Simulation summary

Calculations on monoclinic RuSi₃₁B₁₆P₁₆ in C2, no. 5 with DFT (r2SCAN) yield a cell volume per atom of 15.2 Å3/atom.